Calculated properties

amorphous SiO2 with 4.1 OH/nm², band of the Si-O stretch of O bonded to Hf and Si (the lower in wavenumber of 2 such; one mode per cell) at the reacting site after the step O-H* + O-Hf(C5H5)(NMe2)2* → (O)2Hf(C5H5)(NMe2)* + HNMe2 (earlier: HfCp(NMe2)3 binds at O-H and loses NMe2 as HNMe2), 1.5 nm² supercell
functional: r2SCAN+rVV10
remark: one small patch, and a learned potential made the glass; the product may have lower forms
⟨d⟩ of the stretching bonds: 1.618 Å
Cartesian spring constant between the bonded atoms along the internuclear axis: 25.1 eV/Å²
participation of the named motion in the band: 50 %